DFT results

rSCAN predicts that monoclinic Pd5Si2 [#15] (pressurized to 8 GPa) has a theoretical band gap of 0.00 eV.
rVV10 gives monoclinic VHf2SeS5 [#8] (pressurized to 2 GPa) a theoretical band gap of 0.00 eV.
mTASK predicts that monoclinic KCN (potassium cyanide) [#9] (pressurized to 1 GPa) has a theoretical band gap of 7.55 eV.
r2SCAN gives trigonal Cd5ZnSSe5 [#156] ((0001)-plane biaxial strain: -3%) a theoretical band gap of 0.92 eV.
PBEsol predicts that L12 YPt3 [#221] has a theoretical band gap of 0.00 eV.
OFR2 predicts that tetragonal Cu4Si [#87] (uniaxially strained by +0.5% along [110]) has a theoretical band gap of 0.00 eV.
r2SCAN predicts that trigonal SrRuCoO6 [#149] has a theoretical band gap of 0.00 eV.
LDA gives Ti2AlN MAX phase (uniaxially strained by +1.6% along [0001]) a theoretical band gap of 0.00 eV. When unstrained Ti2AlN (MAX phase, P63/mmc) is measured, the band gap is 0 eV (a metal, no gap).
LDA gives rhombohedral CdScPS [#160] a theoretical band gap of 1.71 eV.
HSE06 predicts that monoclinic MgVS2 [#12] has a theoretical band gap of 2.64 eV.
HISS gives orthorhombic CH4N2O [#18] a theoretical band gap of 7.69 eV.
HISS predicts that Mg3Hg2STe4 [R3m] has a theoretical band gap of 1.48 eV.
rSCAN gives Ti3CrAl2C2 [P3m1] a theoretical band gap of 0.00 eV.
HISS+SOC gives tetragonal Ca5Ga4Pb [#123] a theoretical band gap of 0.00 eV.
HSE06 gives monoclinic Ti2ReS3Se3 [#8] a theoretical band gap of 0.00 eV.
HSE06 predicts that tetragonal ordered Ti3In0.5Ga0.5N [#123] has a theoretical band gap of 0.00 eV.
PBEsol predicts that Ba2Zn7Al [P-4m2] has a theoretical band gap of 0.00 eV.
r2SCAN gives orthorhombic Nb3HfO8 [#47] (fixed Nb3VO8 cell) a theoretical band gap of 0.00 eV.
HSE06 predicts that tetragonal CsBe4As3 [#123] has a theoretical band gap of 1.15 eV.
MS0 gives rhombohedral YAlCO [#166] (uniaxial strain ∥ [11-20]: -2.4%, transverse dimensions constant) a theoretical band gap of 0.77 eV.
vdW-DF3-opt1 predicts that triclinic C6H11NO5 [#1] has a theoretical band gap of 4.51 eV.
HSEsol gives monoclinic ordered Mg0.25Zn0.75Se [#8] (ordering with Cm symmetry, 46% of pairs unlike) a theoretical band gap of 2.48 eV.
HSE06 gives rhombohedral ordered CdS0.2Se0.6Te0.2 [#160] a theoretical band gap of 0.00 eV.
r2SCAN50 gives monoclinic Ba2BiSb3Se8 [#8] a theoretical band gap of 2.82 eV.
HSEsol predicts that orthorhombic Ga2SiSe [#39] has a theoretical band gap of 0.84 eV.
HSE06+D3(BJ) gives monoclinic ZrSnSSe3 [#8] ((100)-plane biaxial strain: +0.8%) (remark: doubtful) a theoretical band gap of 0.26 eV.
HSEsol gives MnPt2PdCo2 [P4mm] a theoretical band gap of 0.00 eV.
HSE06 predicts that tetragonal MnZn4Cd2 [#139] (remark: not the ground state) has a theoretical band gap of 0.00 eV.
DD-r2SCANH predicts that triclinic CsB3S5 [#1] (uniaxial strain ∥ [100]: +3%, transverse dimensions constant) has a theoretical band gap of 4.52 eV.
rev-vdW-DF2 gives tetragonal P (phosphorus) [#139] a theoretical band gap of 0.00 eV. Measurements on P (bulk phosphorene (black phosphorus)) find a band gap of 0.3 eV (298 K, bulk).
HISS predicts that Ag6CdGa [P4/mmm] (on the lattice of Ag6ZnGa) has a theoretical band gap of 0.00 eV.
LAK predicts that hexagonal CaSb [#194] has a theoretical band gap of 0.00 eV.